Calculated properties

partially F-substituted Ge(100)-(2×1):H (one H per dimer atom, 6.3 H nm⁻² exchanged for F), removal of one surface atom as GeF2(g), cell area 1.28 nm²
functional: HSE06//r2SCAN+rVV10
remark: not checked against measurements; an upper bound
removal energy at the easiest site found, with any ligands taken from the surface: 2.62 eV